formula; space group; functional; result
RbPHSe3; C2/m; r2SCAN+rVV10; "hole effective mass along [100] 0.60 m_e; hole effective mass along the b axis 0.64 m_e; hole effective mass perpendicular to the ab plane 45 m_e"
tetragonal Cs₃Sn₂Br₅Cl₂; #139; r2SCAN+rVV10; valence-band hole effective mass within the ab plane 0.096 m_e
Li2CuCl3; Imm2; r2SCAN; hole effective mass along [100] 1.8 m_e
orthorhombic Li₃InAs₂; #72; r2SCAN; "hole effective mass along c 0.34 m_e; hole effective mass along [100] 0.46 m_e; hole effective mass along the b axis 0.93 m_e"
trigonal LaCoSeO₆; #149; r2SCAN+U; "valence-band hole effective mass within the ab plane 4.0 m_e; hole effective mass along c 4.0 m_e"
orthorhombic CsKS₃; #36; r2SCAN+rVV10; "hole effective mass along c 3.5 m_e; hole effective mass along [100] 4.2 m_e; hole effective mass along the b axis 15 m_e"
Ag2Cr2SnS6; C2/m; r2SCAN; "hole effective mass along the b axis 1.1 m_e; m_h at 8° to [100] 1.6 m_e; hole mass 8° off the ab-plane normal 2.3 m_e"
monoclinic Ag₃O₂(CO₃)₂; #14; r2SCAN; "hole effective mass along the b axis 1.5 m_e; hole effective mass at 17° from [101] 3.2 m_e; hole effective mass at 24° from [101̄] 17 m_e"